First-principles data

The reaction Ge2H6(g) → Ge2H5* + H* (dissociative adsorption) at the two atoms of one dimer (bare Si and bare Si) on H-terminated Si(001)-(2×1) except at the reaction site (cell cross-section 2.36 nm² parallel to the surface) was studied in transition-state theory on rev-vdW-DF2//r2SCAN+rVV10 (remark: r2SCAN+rVV10 missed its lab check on barriers), where its log10 of the rate of crossing the barrier in s⁻¹ (from the gas at 1 Torr, per free site, 400 °C) equals 2.6, its log10 of the rate of crossing the barrier in s⁻¹ (from the gas at 1 Torr, per free site, 600 °C) equals 2.4, its log10 of the rate of crossing the barrier in s⁻¹ (from the gas at 1 Torr, per free site, 800 °C) equals 2.3, its log10 of the rate of crossing the barrier in s⁻¹ (from the gas at 1 Torr, per free site, 1000 °C) equals 2.2, its log10 of the rate constant of crossing the barrier in s⁻¹ (from the adsorbed state, 400 °C) equals 10.6 and its log10 of the rate constant of crossing the barrier in s⁻¹ (from the adsorbed state, 600 °C) equals 11.0.